{"formula": "reaction Ir(MeCp)(chd)* + O* → Ir(chd)* + cyclo[C(CH3)(O)CHCHCHCH]* on Ir(111) precovered with 5.0 O per nm²", "case": "1.61 nm² cell, chd: 1,3-cyclohexadiene", "xc": "harmonic transition-state theory on rev-vdW-DF2", "remark": "this method missed its lab check on clean surfaces' barriers; the path may rise further; only an estimate, as no saddle converged; may be too fast, as any rise to the separated fragments isn't counted", "log10 of the forward reaction rate per site in s⁻¹ at unit coverages and 200 °C": -7.1, "log10 of the forward reaction rate per site in s⁻¹ at unit coverages and 300 °C": -3.3, "log10 of the forward reaction rate per site in s⁻¹ at unit coverages and 400 °C": -0.7}
{"formula": "the reaction Rh(EtCp)(chd)* → Rh(cyclo[CH2CHCHCHCHCH])(EtCp)* + H* on Rh(211) precovered with 7.3 CO per nm²", "case": "1.78 nm² cell, chd: 1,3-cyclohexadiene", "xc": "harmonic transition-state theory on RPBE//rev-vdW-DF2", "remark": "the barrier may be far too high, as the path may not begin at the reactant's lowest pose; the barrier may be too low, as DFT didn't follow the whole path; may be too fast, as any rise to the separated fragments isn't counted; the reactant is unbound in this method, so this means little", "log₁₀ of the forward rate constant kf (s⁻¹) at 200 °C": -8.3, "log₁₀ of the forward rate constant kf (s⁻¹) at 300 °C": -4.6, "log₁₀ of the forward rate constant kf (s⁻¹) at 400 °C": -1.9}